RPA@r²SCAN gives CaO in P63/mmc an energy difference ΔE vs. the rock salt (B1) structure of 117.3 meV atom⁻¹.